Simulation summary

| compound | method | result |
|---|---|---|
| NV⁻ center in 3C-SiC under (−1.2, −1.2, 0)% strain | VASP (PBE, k-mesh) | 0–0 transition energy 1.024 eV; total Huang–Rhys factor S 1.36 |
| NV⁻ in diamond at (−0.5, −0.5, +0.25)% strain | ΔSCF r2SCAN | 0–0 transition energy 1.937 eV |